Zn2Ga2Al3 (C2/m) | r²SCAN | real part of the dielectric constant at a wavelength of 633 nm -52 | imaginary part of the dielectric function at 633 nm 31
YFeGe (I4/mmm) | r²SCAN | real part of the dielectric constant at a wavelength of 633 nm 2.3 | imaginary part of the dielectric function at 633 nm 13
SrMg2 (Imma) | r²SCAN | real part of the dielectric constant at a wavelength of 633 nm -14 | imaginary part of the dielectric function at 633 nm 7.7
CaIr2Al2 (P4/nmm) | r²SCAN | real part of the dielectric constant at a wavelength of 633 nm 0.38 | imaginary part of the dielectric function at 633 nm 21